Calculated properties

| Formula | Symmetry | Case | Functional | Result |
|---|---|---|---|---|
| VRh | Cmmm | -0.8% uniaxial strain along [001] | r2SCAN meta-GGA | average DOS within approximately ±0.2 eV of the Fermi level 0.621 states/eV per atom; average Fermi velocity 3.097 10⁵ m/s; E(ε) − E(0) 0.995 meV/atom; uniaxial stress (+ tensile, − compressive) -2.660 GPa |
| full-Heusler ZrRu2Sn | - | - | DFT (PBEsol) | average DOS within approximately ±0.2 eV of the Fermi level 0.114 states/eV per atom |